Computed values

| Formula | Case | Theory | Remark | Standard Gibbs energy change at 25 °C [kJ/mol] |
|---|---|---|---|---|
| the aqueous conversion of [TiO(C2H3NO2)(OH)2]²⁻ (square pyramidal, singlet, ligand bound by 1 O on N and 1 carbonyl O) to [Ti(C2H3NO2)(OH)4]²⁻ (octahedral, singlet, ligand bound by 1 O on N and 1 carbonyl O) | balanced by liquid water; ligand, in any protonation state: acetohydroxamate | ωB97M-V/SMD//B3LYP-D4 with 12 explicit outer waters and a learned potential's vibrations | not checked against measurements; unsure by about 10 kJ/mol | 1.0 |